Q: What does r2SCAN+rVV10 give for a randomly substituted solid solution of CdSn0.5Si0.5As2 [I-42d]?
A: The average tin–arsenic nearest-neighbour (NN) separation is 2.60 Å and the average silicon–arsenic nearest-neighbour (NN) separation is 2.38 Å.

Task: estimate the HSE result for the (100) surface of half-Heusler TiPtSn [F-43m] (ending in half a plane of Pt over TiSn, from the bulk band edges).
Answer: ionization potential 4.86 eV

Task: estimate the r²SCAN result for the (001) surface plane of orthorhombic Sr2SiO4 (Sr termination above 2 O, from the bulk band edges).
Answer: ionization potential 4.49 eV

Task: estimate the r²SCAN result for the (001) surface plane of tetragonal Fe5Al4Si [P4/mmm] (Fe termination above Al, Fe, Al and Fe).
Answer: work function 4.30 eV

Q: What does HSE give for the (10-14) surface plane of rhombohedral ScGa(BO3)2 [R-3] (O termination above O and ScGaB2O2, from the bulk band edges)?
A: The E_vac − E_CBM is 2.24 eV.

Task: estimate the r2SCAN+rVV10 result for the (010) surface of Nb3SiTe6 [Pnma] (ending in 3 Te over Nb3Si).
Answer: cleavage energy Ecl 23.8 meV/Å² and azimuthally averaged tensile surface stress 0.1 N/m

Q: What does r2SCAN with HSE06 band edges give for TiO2(B) [C2/m]?
A: The p-type Fermi-level pinning energy relative to the valence band maximum is 1.67 eV and the n-type pinning energy below the conduction band minimum is -0.53 eV.

Q: What does r²SCAN give for the (101) surface plane of tetragonal ErMn4Al8 [I4/mmm] (half a plane of Al termination above Al and Mn2Al2 and, on the other side, half a plane of Al termination above ErMn2Al2)?
A: The average surface energy is 1.65 J/m^2 and the azimuthally averaged mean surface stress (tensile > 0) is 0.2 N/m.

Q: What does r²SCAN give for a self-trapped hole in Ba3Ir(CN)3 [P63/m] (remark: no self-trapped carrier was found)?
A: The trapping energy E_trap is 0.00 eV.

Q: What does r²SCAN give for the (10-14) surface of CaIn2HfO6 [R3] (ending in O over 2 O, from the bulk band edges)?
A: The E_vac − E_CBM is 3.91 eV.

Q: What does DD-RSH-CAM give for V(Se) in orthorhombic Ga5As3Se3 [Pmm2] (1b site (0, 0.5, 0.76))?
A: The transition level (0/+2) above Ev is 0.12 eV, the transition level (0/+2) below Ec is 1.58 eV, the acceptor level (-1/0) above Ev is 1.40 eV and the acceptor level (-1/0) below Ec is 0.29 eV.

Q: What does r2SCAN with HSE06 band edges give for Ga(In) in luzonite-type InGa3N4 (in equilibrium with the competing phases the host would decompose into) (remark: Its formation energy is below zero at every Fermi level, so either the crystal takes up this defect in bulk, or a competing phase that would limit it isn't listed)?
A: The formation energy at the VBM for charge state 0 is -0.35 eV.

Q: What does r²SCAN give for a neutral Ni vacancy in Zr2NiP [P21/m] (Ni-rich)?
A: The unrelaxed defect formation energy is 1.88 eV.

Task: estimate the r2SCAN+rVV10 result for the (001) surface plane of monoclinic Mg2Sn2As3P [C2] (half a plane of As termination above Mg).
Answer: average surface energy 0.87 J/m^2, unoccupied surface-state depth (Ec − Ess) 0.34 eV and azimuthally averaged mean surface stress (tensile > 0) 2.0 N/m

Q: What does r²SCAN give for V(Pd)^× in monoclinic Pd6Pt3Sn [P21/m] (Wyckoff position 2e at (0.36, 0.25, 0.8), Pd-rich limit) (remark: ends as Sn on Pd's site beside a vacancy of Sn)?
A: The unrelaxed defect formation energy is 1.36 eV and the total magnetic moment change ΔM is 0.0 μB.

Task: estimate the HSE result for the F(i)–V(Ge) complex in zinc-blende SiGe (modeled as an ordered alloy) (remark: v_Ge–F_i can rearrange into a lower defect; v_Ge(-1) can rearrange into a lower defect; F_i can rearrange into a lower defect).
Answer: binding energy (V(Ge)′ + F(i)′ ⇌ (V(Ge)-F(i))′′, > 0 is attractive) 2.36 eV